Computed values

Ca2NbVO6 (#2) by r2SCAN+U → average Bader volume of Ca 11.8 Å³, average Bader volume of Nb 8.7 Å³, average Bader volume of V 7.7 Å³, average Bader volume of O 12.9 Å³
Y4AlAt5 (#12) by r2SCAN+rVV10 → average Bader volume of Y 19.0 Å³, average Bader volume of Al 38.3 Å³, average Bader volume of At 49.6 Å³
Ca6PtO8 (#225) by r²SCAN → average Bader volume of Ca 11.7 Å³, average Bader volume of Pt 13.3 Å³, average Bader volume of O 15.7 Å³
ScNi4B4 (#137) by r²SCAN → average Bader volume of Sc 9.9 Å³, average Bader volume of Ni 10.4 Å³, average Bader volume of B 8.2 Å³
SrZnGe (#194) by r²SCAN → average Bader volume of Sr 20.3 Å³, average Bader volume of Zn 21.5 Å³, average Bader volume of Ge 31.9 Å³
Sc5Au4Ga (#123) by r²SCAN → average Bader volume of Sc 11.2 Å³, average Bader volume of Au 27.8 Å³, average Bader volume of Ga 25.1 Å³
ordered Ta0.75Nb0.25 (#225) by r²SCAN → average Bader volume of Ta 18.5 Å³, average Bader volume of Nb 16.7 Å³
Ba2FeNi2N2 (Cmce) by r²SCAN → average Bader volume of Ba 27.9 Å³, average Bader volume of Fe 20.5 Å³, average Bader volume of Ni 18.7 Å³, average Bader volume of N 12.7 Å³
Li3ClF2 (Immm) by r²SCAN → average Bader volume of Li 3.1 Å³, average Bader volume of Cl 28.3 Å³, average Bader volume of F 14.6 Å³
Sc6Ni2Al (#71) by r²SCAN → average Bader volume of Sc 15.2 Å³, average Bader volume of Ni 25.5 Å³, average Bader volume of Al 36.5 Å³
La2SnSe (I41/amd) by r2SCAN+rVV10 → average Bader volume of La 24.6 Å³, average Bader volume of Sn 43.3 Å³, average Bader volume of Se 35.3 Å³
Ba2PtF6 (Cmce) by r²SCAN → average Bader volume of Ba 24.3 Å³, average Bader volume of Pt 22.6 Å³, average Bader volume of F 15.4 Å³
Sr2PdAmO6 (#14) by r²SCAN → average Bader volume of Sr 16.4 Å³, average Bader volume of Pd 11.1 Å³, average Bader volume of Am 14.9 Å³, average Bader volume of O 13.2 Å³
anti-Ruddlesden-Popper Ca4Sb2O (I4/mmm) by r2SCAN+rVV10 → average Bader volume of Ca 14.3 Å³, average Bader volume of Sb 51.6 Å³, average Bader volume of O 16.2 Å³
BaMnTeO6 (P312) by r2SCAN+U → average Bader volume of Ba 25.8 Å³, average Bader volume of Mn 6.8 Å³, average Bader volume of Te 8.7 Å³, average Bader volume of O 15.1 Å³
RbYNb6Cl18 (#146) by r2SCAN+rVV10 → average Bader volume of Rb 27.1 Å³, average Bader volume of Y 14.1 Å³, average Bader volume of Nb 13.7 Å³, average Bader volume of Cl 27.2 Å³
BaIr2Sn2 (#139) by r²SCAN → average Bader volume of Ba 26.0 Å³, average Bader volume of Ir 24.5 Å³, average Bader volume of Sn 22.7 Å³
RbBeAs (#12) by r2SCAN+rVV10 → average Bader volume of Rb 28.8 Å³, average Bader volume of Be 3.2 Å³, average Bader volume of As 46.0 Å³
Ti2TaSi2 (#127) by r²SCAN → average Bader volume of Ti 10.3 Å³, average Bader volume of Ta 18.5 Å³, average Bader volume of Si 18.5 Å³
C4H10N2 (#14) by r2SCAN+rVV10 → average Bader volume of C 7.6 Å³, average Bader volume of H 6.2 Å³, average Bader volume of N 12.6 Å³
MgAl (P4/mmm) by r²SCAN → average Bader volume of Mg 6.8 Å³, average Bader volume of Al 30.9 Å³
NbRhGa (P-62m) by r²SCAN → average Bader volume of Nb 13.9 Å³, average Bader volume of Rh 17.8 Å³, average Bader volume of Ga 14.1 Å³
Nb5Ir7 (#25) by r²SCAN → average Bader volume of Nb 12.4 Å³, average Bader volume of Ir 17.8 Å³
zinc-blende BeS (#216) by r²SCAN → average Bader volume of Be 2.0 Å³, average Bader volume of S 26.9 Å³